Computed values

| Formula | Symmetry | Case | Method | Remark | Result |
|---|---|---|---|---|---|
| In$_{4}$Ga$_{3}$Sb$_{7}$ | Cm, monoclinic | Zn on the In site (site 1 of 4), site fraction 1/12 | HSE06 hybrid DFT | - | theoretical highest occupied to lowest unoccupied eigenvalue gap 0.000 eV |
| Pd$_{2}$Ge$_{3}$(001) surface | Pnma, orthorhombic | 9.5 Å thick layer | r2SCAN meta-GGA | - | average distance from each atom to its closest neighbor 2.467 Å; slab thickness between the outermost nuclei 8.475 Å; minimum nearest-neighbour distance 2.423 Å |
| Mo$_{2}$S$_{2}$SeTe | Cm, monoclinic | - | r2SCAN meta-GGA | - | theoretical band gap E$_{g}$ 0.95 eV |
| Bi$_{3}$SbO$_{6}$ | Pc, monoclinic | - | DFT (PBEsol) | - | m$_{e}$* 0.76 mₑ |
| U2Ni12P7 | P-6 | - | DFT-LDA | - | near-Fermi-level density of states (DOS, window half-width ≈ 0.4 eV) 1.063 states/eV per atom; spin polarisation in the vicinity of the Fermi level 26.97 %; maximum local spin moment 1.401 μ_B |
| RbGeFBr$_{2}$ | P2$_{1}$/m, monoclinic | In on the Ge site, site fraction 1/6 | DFT (PBEsol) | - | net spin magnetization integrated over the cell 1 μ_B; maximum local spin moment 0.140 μ_B |
| NbPdGe | P$\bar{6}$2m, hexagonal | neutral Ge vacancy (next to 6 Nb and 3 Pd), 27-atom supercell | r2SCAN meta-GGA | - | average outward displacement of the defect's nearest neighbors -0.161 Å; greatest distance moved by any host atom 0.359 Å |
| In$_{4}$PSb$_{3}$ | Cm, monoclinic | - | DFT (PBEsol) | - | atomic volume 32.1 Å³/atom |
| Ba$_{2}$PdO$_{2}$F$_{2}$ | I4/mmm, tetragonal | Rb on the Ba site, site fraction 1/10 | BLYP | - | near-Fermi-level density of states (DOS, window half-width ≈ 0.4 eV) 0.480 states/eV per atom |
| Y$_{2}$ScTe$_{2}$ | P4/mbm, tetragonal | - | DFT (PBEsol) | without LO-TO splitting | top zone-centre optical mode 205 1/cm |
| MgY$_{2}$F$_{8}$ | C2/m, monoclinic | - | r2SCAN+D3(BJ)+SOC | doubtful: it includes the strain energy of another functional's geometry | ΔE$_{f}$ -4.29 eV atom⁻¹ |
| La3NiInSbS6 | P1 | close pair | HSE06 hybrid DFT | not the ground state; doubtful: it includes the strain energy of another functional's geometry | energy of the pair relative to the two isolated defects -2.721 eV |